Computed values

Task: estimate the r²SCAN result for Mg4BiPN6 in Cm, #8.
Answer: volume 12.6 Å³/atom

Q: What does PET-MAD-S 1.6 (machine-learned potential) give for BaMgF2 in R-3m?
A: The volume is 23.7 Å³/atom.